C2 Mo3 O4 Ti3 [P-3m1] by vdW-DF-C09 (remark: doubtful: it includes the strain energy of another functional's geometry) → formation enthalpy -1.19 eV per atom
Al2 Cu1 O2 S2 [Imma] by DFT (PBEsol) → formation enthalpy -1.50 eV per atom
Ni1 Ru1 Si4 [R-3m] by DFT (PBE) → formation enthalpy -0.33 eV per atom
Ge1 S3 Se1 Sn1 [P3m1] by PET-MAD-S 1.6+D3(BJ) (machine-learned potential) → formation enthalpy -0.39 eV per atom
lithium calcium aluminium fluoride [P-31m] by DFT (PBEsol) → formation enthalpy -3.28 eV per atom
Ni1 O4 Pt3 [R-3] by PBE+U → formation enthalpy -0.70 eV per atom
Nb1 O4 W1 [I-4m2] by DFT (r2SCAN) → formation enthalpy -2.35 eV per atom
Bi1 Sb3 Se3 Te3 [Cm] by PET-OMAD-S (machine-learned potential) (remark: doubtful: it includes the strain energy of another functional's geometry) → formation enthalpy -0.15 eV per atom
Nb1 S8 W3 [Imm2] by r²SCAN+rVV10 (remark: doubtful: it includes the strain energy of another functional's geometry) → formation enthalpy -1.02 eV per atom
Al2 Ba1 Ga2 [Imm2] by DFT (PBEsol) → formation enthalpy -0.36 eV per atom
In2 N1 Sb1 [P3m1] by DFT (r2SCAN) → formation enthalpy 0.12 eV per atom
Ir1 Ru3 [Pmm2] by DFT (LDA) (remark: doubtful: it includes the strain energy of another functional's geometry) → formation enthalpy -0.02 eV per atom